Computed values

[r2SCAN] ordered Hf0.5Zr0.5N (No. 59): average DOS within approximately ±0.2 eV of the Fermi level = 0.222 states/eV per atom